Q: What does hybrid DFT (HSE06) give for Ca at the Hf position in ordered Hf0.5Zr0.5O2 (P-1, no. 2) (an ordered alloy) (remark: this charge state isn't settled)?
A: The r_min(Ca–O), charge state q = -2 is 2.20 angstrom and the off-center distance of the Ca dopant, charge state -2 is 0.05 angstrom.

Task: estimate the DFT (r2SCAN) result for Ca at the Ge position in α-quartz GeO2 (P3_121, no. 152) (remark: this charge state isn't settled).
Answer: r_min(Ca–O), charge state q = +4 2.23 angstrom, off-center distance of the Ca dopant, charge state +4 2.23 angstrom, r_min(Ca–O), charge state q = +3 2.21 angstrom, off-center distance of the Ca dopant, charge state +3 2.11 angstrom, r_min(Ca–O), charge state q = 0 2.30 angstrom and off-center distance of the Ca dopant, charge state 0 1.43 angstrom